With r2SCAN, we obtain for a dilute As solute in Hf3Si2 [P4/mbm] (remark: it replaces Si) a heat of solution at saturation of 0.06 eV and a change of volume of 1.3 Å³ per solute atom.
With r²SCAN with HSE06 band edges, we obtain for interstitial Ca in alpha-CaAlF5 [C2/c] (remark: further charges may be stable) an emission width at 300 K (hole capture at charge +1) of 0.81 eV.